compound  space group  case  method  remark  solute-vacancy binding energy (positive if they attract) [eV]
Mo-Al compound Mo3Al  No. 223  vacancy-mediated gold diffusion, substitutional on the Mo site, paired with V_Mo  PBEsol on r2SCAN geometries  not checked against measurements  1.41
Rh-Al compound RhAl  No. 221  vacancy-mediated bismuth diffusion, substitutional on the Al site, paired with V_Al  RPBE on r2SCAN geometries  not checked against measurements  0.76
NbB2  P6/mmm  Pd migration by the vacancy mechanism, on Nb's site, paired with a vacancy of Nb  optB86b-vdW on r2SCAN geometries  not checked against measurements  0.11
Ir-Al compound IrAl  No. 221  vacancy-mediated iron diffusion, substitutional on the Al site, paired with V_Al  RPBE on r2SCAN geometries  not checked against measurements  -0.07
Ru-Al compound Ru2Al3  No. 139  vacancy-mediated tantalum diffusion, substitutional on the Al site, paired with V_Al  optB86b-vdW on r2SCAN geometries  not checked against measurements; a lower, disordered structure isn't counted  0.08
NiSi2  Fm-3m  Hf migration by the vacancy mechanism, on Ni's site, paired with a vacancy of Ni  PBEsol on r2SCAN geometries  not checked against measurements; the host rearranges differently round the pair and the lone vacancy; in the lowest pair an atom of Si has filled the Ni vacancy and left its own site empty  1.60
Ni2Si  Pnma  Ru migration by the vacancy mechanism, on Ni's site, paired with a vacancy of Ni, axes b < a < c  PBEsol on r2SCAN geometries  not checked against measurements  0.13
NbN (niobium nitride)  No. 187  vacancy-mediated chromium diffusion, substitutional on the Nb site, paired with V_Nb  optB86b-vdW on r2SCAN geometries  not checked against measurements  -0.19
V2AlC (vanadium aluminum carbide)  No. 194  vacancy-mediated iridium diffusion, substitutional on the Al site, paired with V_Al  DFT (r2SCAN)  not checked against measurements  0.04
Ni-Al compound Ni2Al3  No. 164  vacancy-mediated lithium diffusion, substitutional on the Al site, paired with V_Al  RPBE on r2SCAN geometries  not checked against measurements; the host rearranges differently round the pair and the lone vacancy; in the lowest pair an atom of Ni has filled the Al vacancy and left its own site empty  0.10
ZrC (zirconium carbide)  No. 225  vacancy-mediated tin diffusion, substitutional on the Zr site, paired with V_Zr  PBEsol on r2SCAN geometries  not checked against measurements  3.04
W2C (tungsten carbide)  No. 162  vacancy-mediated sodium diffusion, substitutional on the W site, paired with V_W  DFT (r2SCAN)  not checked against measurements  0.42
RuTi  Pm-3m  Ca migration by the vacancy mechanism, starting from Ca on Ru's site and a vacancy of Ru, whose lowest pair has Ca moved to Ti's site  DFT (r2SCAN)  not checked against measurements; a structure wasn't relaxed in its final electronic state; may not be converged with the cell's size; the host rearranges differently round the pair and the lone vacancy  0.38
TaC (tantalum carbide)  No. 225  vacancy-mediated palladium diffusion, substitutional on the C site, paired with V_C  optB86b-vdW on r2SCAN geometries  not checked against measurements  0.12
Ta2AlC (tantalum aluminum carbide)  No. 194  vacancy-mediated gold diffusion, substitutional on the Al site, paired with V_Al  DFT (r2SCAN)  not checked against measurements  -0.12
Ti3SiC2  P63/mmc  Nb migration by the vacancy mechanism, on Si's site, paired with a vacancy of Si  optB86b-vdW on r2SCAN geometries  not checked against measurements  -0.05